formula; symmetry; method; remark; orientationally averaged effective hole mass (harmonic average) [m_e]
ordered CdSe₀.₈Te₀.₂; I4̄m2, No. 119; r2SCAN+rVV10; -; 0.231
FeMg₃S₈; R3̄, No. 148; PBEsol; doubtful: the gap is so narrow that the bands may be inverted; 1.471